Simulation summary

At the r2SCAN meta-GGA level, orthorhombic Sr2Pt2Cu(0 0 1) surface [Immm] shows a surface formation energy of 0.7 J m⁻².